LDA+SOC predicts that InGaAsSb (space group P3m1) has a D(E) averaged from about 0.2 eV below to about 0.2 eV above E_F of 0.112 states/eV per atom.

MACE-MPA-0 (machine-learned potential) gives La4MnFe3Si4 (space group P-4m2) (+4.5% biaxial strain in the (110) plane) a strain energy of 24.73 meV/atom and an average in-plane normal stress (+ tensile, − compressive) of 4.031 GPa.

PBE predicts that MgPbSSe (space group R3m) (remark: without LO-TO splitting) has a highest Γ-point phonon frequency of 223 cm-1.

LDA predicts that GeSb2S4 (space group R3m) (uniaxial strain ε = +1% along [0001]) has an average volume per atom of 21.7 Å3/atom.

mBJ predicts that Cr3FeO6 (space group R3) has a magnetic moment of 0.20 μ_B/atom.

PBEsol predicts that HfGeSiO6 (space group P2) has an average volume per atom of 18.0 Å3/atom.

r²SCAN gives a freestanding sheet of Si (remark: without LO-TO splitting) a highest Γ-point phonon frequency of 601 cm-1.

rev-vdW-DF2 gives PbSnS3 (space group R3m) an enthalpy of formation of -0.47 eV per atom.

PBEsol predicts that 4H-SiC has an energy difference ΔE with respect to the P3m1 phase of -0.49 meV/atom.

r²SCAN predicts that a freestanding sheet of Zr2S3Se has an electron effective mass m* of 0.51 m₀.

PBEsol gives LaRuSi (space group P4/nmm) (under biaxial strain of -4.5% in the (001) plane) (remark: without LO-TO splitting) a highest Γ-point phonon frequency of 387 cm-1.

PBEsol gives NiAgCuIn (space group Pmmm) a D(E) averaged from about 0.2 eV below to about 0.2 eV above E_F of 0.424 states/eV per atom and a mean carrier speed at the Fermi energy of 6.316 10⁵ m/s.

MACE-MPA-0 (machine-learned potential) gives calcite-type NiCO3 (+4.5% shear, axes [11-20] and [1-100]) a strain energy of 5.116 meV/atom and a shear component of the stress tensor of 4.008 GPa.

PBE0@PBE predicts that a freestanding sheet of WMoS4 has a theoretical bandgap energy of 2.96 eV.

MACE-MPA-0 (machine-learned potential) predicts that Ga4Al3N4As3 (space group Cm) (remark: doubtful: it relaxed to a cell whose proportions differ from the given one's by over 8%) has an enthalpy of formation of -0.48 eV per atom.

PBE gives TaIrSi2 (space group Pmn21) (under biaxial strain of +1.5% in the (001) plane) a cell parameter a of 4.188 angstrom, a cell length b of 5.686 angstrom, a c-axis length of 4.961 angstrom, a theoretical density of 12.07 g/cm3, a mean nearest-neighbour distance of 2.521 angstrom and a smallest first-neighbour distance of silicon of 2.477 angstrom.